{"formula": "BaCrS2", "sg": "P4/nmm, No. 129", "xc": "DFT (PBEsol)", "largest spin moment on one atom [μB]": 3.068}
{"formula": "perovskite rubidium manganese fluoride", "sg": "Pm-3m, No. 221", "xc": "PBEsol+U", "largest spin moment on one atom [μB]": 4.639}